Q: What does r²SCAN give for Tm4RhIn in F-43m (remark: metallic, and in good metals electrons carry most of the heat)?
A: The ratio of bulk to shear moduli (K/G) is 1.95, the longitudinal acoustic velocity is 3.47 km s⁻¹, the sound velocity v_T (shear mode) is 1.92 km s⁻¹, the mean sound speed is 2.14 km s⁻¹, the Debye temperature (Θ_D) is 218 K and the minimum lattice thermal conductivity is 0.48 W m⁻¹ K⁻¹.

Q: What does r²SCAN give for Y5Cu2In in I4/mcm?
A: The mean Y Bader volume is 20.1 Å3, the mean Cu Bader volume is 29.5 Å3 and the mean In Bader volume is 44.7 Å3.

Q: What does r²SCAN give for LiRhZnSn in F-43m?
A: The DOS at the Fermi level (SOC included) is 0.35 per eV per atom.

Q: What does r²SCAN give for Au4InSb in P2/c?
A: The imaginary part of the interband dielectric function at 0.5 eV is 110, the imaginary part of the interband dielectric function at 0.75 eV is 76, the imaginary part of the interband dielectric function at 1 eV is 59, the imaginary part of the interband dielectric function at 1.25 eV is 43, the imaginary part of the interband dielectric function at 1.5 eV is 35 and the imaginary part of the interband dielectric function at 2 eV is 18.

Task: estimate the r²SCAN result for Ni7Sb3 in C2/m.
Answer: free-carrier plasma frequency 3.21 eV, rms Fermi velocity ⟨v_F²⟩^(1/2) 2.92 ×10⁵ m/s, λ × ρ_0 15.1 ×10⁻¹⁶ Ω m², lowest plasma frequency ω_p 2.64 eV, largest intraband plasma frequency 3.49 eV and resistivity–mean free path product along the best axis 12.5 ×10⁻¹⁶ Ω m²

Task: estimate the r²SCAN result for TaNi4B2 in Cmmm.
Answer: absolute value of the spin moment μ_S at the Ni site (SOC included) 0.24 μB and net spin moment μ_S from a spin-orbit calculation 0.98 μB per formula unit

Task: estimate the r²SCAN result for Cu2GaAlSe4 in I-4.
Answer: elastic modulus c11 97.2 GPa, elastic modulus c12 56.4 GPa, elastic modulus c13 58.1 GPa, elastic modulus c33 98.0 GPa, elastic modulus c44 43.7 GPa and elastic modulus c66 43.4 GPa

Task: estimate the r²SCAN result for CsKSeO3 in P-3m1.
Answer: computed band-gap energy 4.65 eV

Task: estimate the r²SCAN result for Sr2NiGe2 in C2/m.
Answer: unscreened Drude ħω_p 3.14 eV, lowest principal unscreened plasma frequency 1.82 eV, lowest bulk plasmon energy 12.58 eV, total solar absorptance of an opaque surface 53 %, visible light transmission (VLT) through a 10 nm film 39 % and hyperbolic spectral bandwidth Δ(ħω) 0.00 eV

Q: What does r²SCAN give for ScHfRhCu in F-43m (remark: metallic, and in good metals electrons carry most of the heat)?
A: The ratio of bulk to shear moduli (K/G) is 3.00, the longitudinal acoustic velocity is 4.65 km s⁻¹, the sound velocity v_T (shear mode) is 2.23 km s⁻¹, the mean sound speed is 2.51 km s⁻¹, the Debye temperature (Θ_D) is 291 K and the minimum lattice thermal conductivity is 0.77 W m⁻¹ K⁻¹.

Task: estimate the r²SCAN result for CaNi5P3 in Cmcm.
Answer: unscreened Drude ħω_p 2.55 eV, lowest principal unscreened plasma frequency 2.20 eV, lowest bulk plasmon energy 18.75 eV, LSPR quality factor −ε′/ε″ (λ = 633 nm) 0.05, total solar absorptance of an opaque surface 44 % and visible light transmission (VLT) through a 10 nm film 28 %

Task: estimate the r²SCAN result for TiAgAu2 in P4/mmm.
Answer: hyperbolic spectral bandwidth Δ(ħω) 0.00 eV and mean ε2 over 800–2500 nm (interband only, no Drude term) 36

Task: estimate the r²SCAN result for CeNiSn in Pnma.
Answer: Ce-5d N(E_F) per eV per Ce atom 0.61, Ce-4f N(E_F) per eV per Ce atom 1.33, Ni-3d N(E_F) per eV per Ni atom 0.56, Sn-5s N(E_F) per eV per Sn atom 0.020 and Sn-5p N(E_F) per eV per Sn atom 0.49

Task: estimate the r²SCAN result for CrAuSn4 in P4/mcc.
Answer: density of electronic states at ε_F 0.39 per eV per atom

Task: estimate the r²SCAN result for Sr2Ag5Ga4 in Fmmm.
Answer: optical absorption per unit volume of a small spherical particle in water between 400 and 700 nm 22 μm²/μm³ and optical absorption per unit volume of a small spherical particle in water between 700 and 1350 nm 4.5 μm²/μm³

Q: What does r²SCAN+rVV10 give for C5H5N3O4 in P21/c?
A: The carbon 2p occupation number per atom is 2.4, the band center ε_2p − E_VBM of occupied C states is -5.20 eV, the hydrogen 1s occupation number per atom is 0.6, the band center ε_1s − E_VBM of occupied H states is -5.32 eV, the oxygen 2p occupation number per atom is 4.5 and the band center ε_2p − E_VBM of occupied O states is -2.72 eV.